- MgHg6Te7 in No. 160: PET-OMAD-S (machine-learned potential) formation energy from the elements -0.2 eV/atom